First-principles data

- amorphous Al2O3 with 7.2×10¹⁴ OH/cm², reaction Mo(CO)6 → Mo(CO)5* + CO at a full inhibitor layer of benzenethiol (bound by PhSH + OH* → C6H5S* + H2O; 2.7 per nm²), cell footprint 1.11 nm²: HSE06-D3(BJ)//r2SCAN+rVV10 (remark: not checked against measurements; one patch of a glass that a learned potential made; the slab has a lower form) ΔE_rxn (separated reactants → adsorbed products) 1.43 eV, reaction energy from the separated reactants to the separated products 1.10 eV
- ligand substitution in aqueous medium ([Sn(OH)4(H2O)2] + C5H8O2 ⇄ [Sn(C5H7O2)(OH)3(H2O)] + 2 H2O), ligand, in any protonation state: acetylacetonate: ωB97M-V/SMD//B3LYP-D4 with no outer waters (remark: not checked against measurements, and ωB97M-V/SMD's mean absolute error on binding constants is 8.1 log units) log K_eq at 25 °C 4.8, ΔG°_rxn(25 °C) -27.7 kJ mol⁻¹
- pre-reactive complex for WCl5 + Si(OH)(NH2)3 → W(OSi(NH2)3)Cl4 + HCl (gas phase), doublet; second reactant: a molecular model of a silanol on nitride; surface modeled: silicon nitride: ωB97X-D3(BJ) entropy with respect to the infinitely separated reactants (298 K, 1 bar) -187.3 J/(mol K), W–N distance for the extra bond between the two reactants 2.25 angstrom, MBO of the extra W–N bond between the two reactants 0.52, Hirshfeld charge of the first reactant fragment -0.20 e, integrated spin density on the atoms of reactant 1 0.98
- the gas-phase reaction W(NEtMe)5 → W(NEtMe)4 + NEtMe: a collision-limit estimate on r2SCAN-D4//PBE0-D3(BJ) (remark: not checked against measurements) upper-bound log10 k(p→∞) at 200 °C, with k in s⁻¹ 1.1, upper-bound log10 k(p→∞) at 300 °C, with k in s⁻¹ 4.5, upper-bound log10 k(p→∞) at 400 °C, with k in s⁻¹ 6.8
- SiHN(C(CH3)(NCH(CH3)2))(CH(CH3)2) adsorbed on Ni-terminated δ-Ni2Si(100) (axes b < a < c): RPBE//rev-vdW-DF2 (remark: the same calculation in rev-vdW-DF2 missed its lab check) formation energy (gas-phase reference states: CH4, NH3, SiH4, H2) 7.60 eV
- isolated neutral Ar–Sr atom pair, lowest-lying state found, unrestricted orbitals: scalar-relativistic r2SCAN expectation value of the total spin-squared operator S² at r = 2 Å 0.00, expectation value of the total spin-squared operator S² at r = 2.2 Å 0.00, expectation value of the total spin-squared operator S² at r = 2.4 Å 0.00, expectation value of the total spin-squared operator S² at r = 2.6 Å 0.00, expectation value of the total spin-squared operator S² at r = 2.8 Å 0.00, expectation value of the total spin-squared operator S² at r = 3 Å 0.00
- aminated monoclinic HfO2 (001), bearing 3.8 bridging NH2 per nm² and 3.8 bridging OH per nm², etch step *Hf + *OH + HBr(g) → *Hf-Br + H2O(g) (HBr turning OH into H2O), simulation cell with a 1.06 nm² cross-section parallel to the surface: transition-state theory on rev-vdW-DF2//r2SCAN+rVV10 (remark: not checked against measurements; a lower path may exist; the products lie above the transition state; the surface is metastable, as it has a lower form) common logarithm of the reaction frequency per free site in s⁻¹ at 250 °C, gas supplied at 1 Torr 4.0, common logarithm of the reaction frequency per free site in s⁻¹ at 600 °C, gas supplied at 1 Torr 3.4, log10(k/s⁻¹) from the adsorbed state at 25 °C 11.1, log10(k/s⁻¹) from the adsorbed state at 250 °C 11.6, log10(k/s⁻¹) from the adsorbed state at 600 °C 11.9
- aqueous-phase Ge–Si bond scission in the SiGe model cluster GeH2(SiH3)-SiH3 by H2O with the assistance of F⁻, with 3 extra water molecules treated explicitly, 1 mol L⁻¹ etchant, direct pathway involving no adduct: ωB97M-V/SMD//B3LYP-D4 (remark: this method missed its lab check; rough, as its top isn't a saddle; ωB97M-V's barriers for Ge and SiGe are far above those from measured etch rates) largest free energy barrier at 25 °C measured from the reactants or any preceding minimum 174.1 kJ mol⁻¹, log10 of the Eyring rate constant per bond (s⁻¹) at 25 °C and 1 M etchant -17.7, log_10 of the second-order transition-state theory rate constant per bond in M⁻¹ s⁻¹ (25 °C, dilute limit) -17.7
- H-covered Ge(111), reaction Cl(g) + H* → HCl(g) (abstraction by a radical) at a surface Ge atom, 1.25 nm² cell: rev-vdW-DF2//r2SCAN+rVV10 (remark: not checked against measurements) adsorption energy of the reactant before it reacts (negative values mean binding) -1.88 eV, reaction energy from separated reactants to separated products -1.85 eV, ΔE_rxn from the separated reactants to the adsorbed products, prior to desorption -2.06 eV, desorption energy E_des (gaseous product) 0.21 eV
- formation of SiHF(OH)(GeH3) and H2 from SiH2F(GeH3) and H2O in aqueous solution, undissociated solutes at 1 mol L⁻¹ in pure water, no explicit solvent molecules: DLPNO-CCSD(T)/CBS//B3LYP-D4 plus ωB97M-V/SMD solvation (remark: checked against only a few measurements) Gibbs free energy change for the reaction at 25 °C -80.8 kJ mol⁻¹
- amorphous InGaZnO4 of low density (4.75 g/cm³), O atom (bonded to 2 In and 1 Ga; 3.10 Å from the defect) at interstitial H (charge -1; as a hydroxyl; nearest metals Ga at 2.4 Å, In at 2.5 Å, Zn at 2.7 Å, In at 2.9 Å and In at 3.0 Å): r2SCAN (remark: not checked against measurements; a learned potential made the glass; metals trap two of the electrons, and in HSE06 such forms are almost never as stable as charge +1; without the cell's charged background, about 0.2 eV higher per unit of positive charge; with the core hole its sign may differ) ΔE_B(O 1s, initial state) with respect to the pristine-film O average -0.48 eV, O 1s binding energy shift in the initial-state approximation, relative to the same atom without the defect 0.00 eV
- gaseous RhCp(cod), name: (1,5-cyclooctadiene)(cyclopentadienyl)rhodium: PBE0-D3(BJ)//ωB97X-D3(BJ) (remark: not checked against measurements; the ion is at best metastable) adiabatic electron affinity EA_ad -0.28 eV, first VDE of the corresponding monoanion 0.25 eV